According to HSE06@PBE, a sheet of WMoS4 (Pm) (2 layers) has a calculated lowest direct band-gap energy E_dir of 2.230 eV. Measurements on bulk Mo0.5W0.5S2 (alloy, P63/mmc) find a smallest direct gap of 1.86 eV (300 K, A exciton transition energy, exciton binding not added).